Crystal & System & Theory & Remark & Trap energy E$_{T}$ − E$_{V}$ for the 0/-1 transition, with respect to the Si$_{0.5}$Ge$_{0.5}$ valence band [eV] \\
\hline
interstitial H near the Si$_{0.5}$Ge$_{0.5}$/Si(001) interface, with the Si$_{0.5}$Ge$_{0.5}$ pseudomorphic & distance from interface 1 1.4 Å into Si$_{0.5}$Ge$_{0.5}$, charge +1 structure bonded to 1 Ge + 1 Si, charge -1 structure bonded to 1 Si & r2SCAN & one site in one model; one charge is only metastable; the same calculation in HSE06 missed its lab check & -0.16 \\